First-principles data

Calculations on spinel ZnGa2O4 (at p = 3 GPa) with PBEsol yield a volume of 10.2 Å³/atom.
With PBEsol, we obtain for Zr2TeSe6 (space group C2/m, no. 12) a formation energy of -0.89 eV/atom.
Calculations on SrAgIBr5 (space group P1, no. 1) with rev-vdW-DF2 (remark: doubtful: it includes the strain energy of another functional's geometry) yield an energy of mixing from SrAgBr6 and SrAgI6 in the P-1 structure of 25.11 meV/atom.
With LDA, we obtain for SrGdAu2Ga2 (space group P-3m1, no. 164) a calculated band gap of 0.00 eV.
With HSE06, we obtain for WRu2Zn (space group Fm-3m, no. 225) (at p = 7.5 GPa) a lowest optical phonon at the zone centre (negative if imaginary) of 150.8 cm⁻¹.
Calculations on MgInGa4S8 (space group F-43m, no. 216) (uniaxial strain ε = -1% along [111]) with r²SCAN yield a density of states within about 0.4 eV of the Fermi level of 0.180 states/eV per atom, an energy relative to the unstrained cell of 0.607 meV/atom and a uniaxial stress, positive in tension of -0.989 GPa.
Calculations on TiMo3C2P2 (space group P3m1, no. 156) with HSE06 yield a density of states within about 0.2 eV of the Fermi level of 0.359 states/eV per atom, a shear modulus (Hill average) of 106.5 GPa, a Young's modulus (Hill average) of 279.4 GPa, an elastic constant C11 of 341.2 GPa, an elastic constant C12 of 153.2 GPa and an elastic constant C13 of 223.8 GPa.
With HSE12s, we obtain for AgPN2 (space group I-42d) a calculated smallest direct gap of 4.417 eV.